DFT results

We ran SCAN on a neutral N interstitial in RuPt [P-6m2] (36-atom cell, Pt-rich) (remark: doubtful: it includes the strain energy of another functional's geometry) and found that its energy of formation is 0.56 eV.

When a neutral Ti vacancy (next to 3 Ge and 7 Si) in Ti2GeSi3 [C2] (36-atom cell, from the pure elements) is calculated with DFT (r2SCAN) (remark: doubtful: it includes the strain energy of another functional's geometry), the energy of formation is 3.88 eV.

We ran MACE-MPA-0 (machine-learned potential) on a neutral Si vacancy (site 3 of 4) in TiTaSi4 [Amm2] (30-atom cell, from the pure elements) and found that its energy of formation is 1.54 eV.

When a neutral bismuth-on-antimony antisite defect (site 3 of 3) in BiSb₇ [R3m, rhombohedral] (32-atom supercell, Sb-rich conditions) is calculated with LAK (remark: doubtful: it includes the strain energy of another functional's geometry), the energy of formation is -0.24 eV.